Mn2Fe4Co(11-20) in R3m, 6.1 Å thick layer
functional: PBEsol
remark: doubtful
surface energy: 3.19 J/m²